amorphous In-Ga oxide (In:Ga = 1:1), O atom (bonded to 2 In and 2 Ga; 2.51 Å from the defect) at an O vacancy holding one H (charge -1; as H on metal; the missing O was bonded to 3 In and 1 Ga; nearest metals In at 2.0 Å, Ga at 2.1 Å, In at 2.2 Å, In at 2.4 Å and Ga at 3.2 Å) by HSE06 on r2SCAN geometries (remark: such values missed their lab check; a learned potential made the glass; it may ionize in a larger cell; metals trap two of the electrons, and in HSE06 such forms are almost never as stable as charge +1) -> ¹⁷O C_Q 3.25 MHz
interstitial O in amorphous InGaZnO4 (cooled at 3 K/ps), at a site where it rests at charge 0 as a peroxide ion, with O bonded to Zn at 2.05 Å, In at 2.24 Å, In at 2.26 Å, and O bonded to In at 2.13 Å, In at 2.17 Å by hybrid DFT (HSE06) (remark: a learned potential made the glass; not checked against measurements, and a related check on crystals missed; a single hole may be bound too weakly; one site in one model; includes a lasting rearrangement of the glass) -> U_eff -1.05 eV
gaseous SiHMe, name: hydrido(methyl)silicon by binary-encounter-Bethe (BEB) theory on Hartree-Fock orbitals with an ωB97M-V threshold (remark: not checked against measurements) -> maximum total electron ionization cross section σ_max 7.35 Å², electron energy at the ionization cross section maximum 60 eV
Br on Se's site in free-standing monolayer 1T-PtSe2 by dielectric-dependent range-separated hybrid r2SCAN -> most positive stable charge state 1 e, lowest stable charge state -1 e
TiC(001)/P4mm-BaTiO₃(001)/TiC(001) capacitor under short-circuit boundary conditions, 17 cation planes thick, ending in BaO, rock-salt TiC strained to fit the film, abrupt single-domain model by r2SCAN+rVV10 (remark: the same calculation in HSE06 missed its lab check; the electrode is strained by up to 8.2%; carriers spilled into the film in r2SCAN+rVV10, so barriers and fields reflect a pinned band edge, not the interface) -> n-type Schottky barrier with polarisation pointing away from the interface -0.21 eV, φBn at the interface where P points from the film into the electrode 0.10 eV, hole barrier height for polarization directed away from the interface 2.44 eV, Schottky barrier for holes ΦBp (P toward the contact) 2.14 eV
Al(iPr-amd)I2 adsorbed on Al-terminated θ-CuAl2(001), iPr-amd: N,N'-diisopropylacetamidinate by detailed balance with unit sticking on r2SCAN+rVV10//rev-vdW-DF2 (remark: the same calculation in rev-vdW-DF2 missed its lab check on binding energies; some starts fell apart, so it may be short-lived) -> log10 of the desorption rate constant in s⁻¹ at 200 °C 6.1, log10 of the desorption rate constant in s⁻¹ at 300 °C 8.8, log10 of the desorption rate constant in s⁻¹ at 400 °C 10.6
initially bare Cu(110), after adsorbing 5.6 H per nm², reaction 1/2 H2(g) → H(surface), 0.72 nm² cell by rev-vdW-DF2//r2SCAN+rVV10 (remark: r2SCAN+rVV10 missed its lab check) -> cumulative average reaction energy up to this coverage, starting from zero -0.16 eV, avg. reaction energy, initial coverage 2.8 nm⁻², final coverage as stated -0.17 eV
gaseous TaF4(NHMe), name: tetrafluoro(methylamido)tantalum by ωB97M-V//ωB97X-D3(BJ) -> E(cation, optimized) − E(cation, neutral geometry) -1.05 eV, change in anion energy upon geometry optimization from the neutral structure -0.46 eV
amorphous In-Zn oxide (In:Zn = 1:2), Zn atom (bonded to 4 O; 3.35 Å from the defect) at an O vacancy (charge +2; the missing O was bonded to 2 In and 2 Zn; nearest metals In at 2.2 Å, Zn at 2.3 Å, Zn at 2.4 Å, In at 2.6 Å and Zn at 3.4 Å) by HSE06 on r2SCAN geometries (remark: such values missed their lab check; a learned potential made the glass; includes a lasting rearrangement of the glass) -> nuclear quadrupole coupling constant C_Q of ⁶⁷Zn 23.9 MHz
gas-phase reaction AuMe3(vtms) → AuMe3 + SiMe3(vinyl), vtms: vinyltrimethylsilane by a collision-limit estimate on CCSD(T)//PBE0-D3(BJ) (remark: not checked against measurements; at the collision or kT/h limit) -> upper bound on log10(k∞/s⁻¹) at 400 °C 13.1
wurtzite-structure AlN with 41.7% of its cation sites occupied by Sc, (0001) layer under equibiaxial strain of +3%, one Al₂₈Sc₂₀N₄₈ special quasi-random cell, domain-wall-free polarity inversion through the h-BN-like layered structure by HSE06 on r2SCAN+rVV10 geometries -> calculated bandgap energy (at the transition state) 2.39 eV
splitting of surface-bound Ta(CH₃O)(NH) into surface-bound Ta(CH₃O) and NH on the nitrogen-terminated (10-11) face of the epsilon phase of TaN by harmonic transition-state theory on RPBE//rev-vdW-DF2 (remark: the saddle has no imaginary mode on a rigid slab) -> log10 of the rate constant of the forward reaction in s⁻¹ at 200 °C 3.4, log10 of the rate constant of the forward reaction in s⁻¹ at 300 °C 5.0, log10 of the rate constant of the forward reaction in s⁻¹ at 400 °C 6.1, log10(k_rev/s⁻¹) at 300 °C, per site at unit coverages 7.2